Calculations on C<sub>24</sub>H<sub>16</sub>F<sub>4</sub>I<sub>2</sub>N<sub>2</sub> [P-1] ([010] axis strained uniaxially by +1.2%) with r²SCAN+D3(BJ) (remark: doubtful: the k-points may have missed a band edge, or a crossing of bands) yield an electron effective mass of 7.18 mₑ. With r2SCAN meta-GGA, we obtain for Mg<sub>2</sub>PdO<sub>4</sub> [Cmmm] (remark: doubtful) an electron effective mass of 0.74 mₑ. With r2SCAN meta-GGA, we obtain for CdHgS<sub>2</sub> [Pna2<sub>1</sub>] (biaxial ε<sub>∥</sub> = -1.5%, (001) plane) an electron effective mass of 0.09 mₑ. With vdW-DF2, we obtain for CdCO3 [R-3c] (on the lattice of ZnCO3) an electron effective mass of 0.65 mₑ. With SOGGA, we obtain for CdSbTe2Cl [C2/m] an electron effective mass of 0.17 mₑ. With r2SCAN meta-GGA, we obtain for MgCd<sub>2</sub>S<sub>3</sub> [P3m1] an electron effective mass of 0.20 mₑ. With TASK, we obtain for SnSeO [P3<sub>1</sub>] an electron effective mass of 0.38 mₑ. Calculations on C<sub>6</sub>H<sub>8</sub>F<sub>4</sub>Hg<sub>2</sub>N<sub>2</sub> [P-1] with optB88-vdW yield an electron effective mass of 1.43 mₑ. With r²SCAN+D3(BJ)-ATM, we obtain for C8H20Cl4Se2Sn [P21/c] an electron effective mass of 1.73 mₑ. With r2SCAN meta-GGA, we obtain for Fr2KGaCl6 [Fm-3m] an electron effective mass of 0.57 mₑ. Calculations on SrPbSSe [R3m] with SCAN+rVV10 yield an electron effective mass of 0.25 mₑ. Calculations on Ba3SrGe2O8 [Amm2] (+1.5% shear strain between [100] and [010]) with DFT (PBEsol) yield an electron effective mass of 0.42 mₑ.